Calculated properties

## intermetallic Ag4Bi [Ccce]
PBEsol results
DOS within ~0.2 eV of E_F: 0.325 states/eV per atom